Crystal, System, Method, Remark, κph at 300 K for a 20 nm phonon-boundary scattering length [W/(m·K)], κph at 300 K for a 100 nm phonon-boundary scattering length [W/(m·K)], κph at 300 K for a 1000 nm phonon-boundary scattering length [W/(m·K)]
3C-silicon carbide, "point defect Ta_Si, charge +1, defect conc. 1E20 cm-3, w/o free-carrier scattering", PBEsol (partly with r2SCAN force constants) + T-matrix and Boltzmann transport, "the same calculation in r2SCAN missed its lab check on dopants that give free carriers; the defect's scattering is probably a little low; from a small supercell, whose images affect the defect strongly", 29.3, 61.6, 90.7
diamond (carbon), "point defect Sn_C, neutral point defects, number density 1·10²⁰ cm⁻³", r2SCAN + T-matrix and Boltzmann transport, this method missed its lab check, 61.5, 161, 286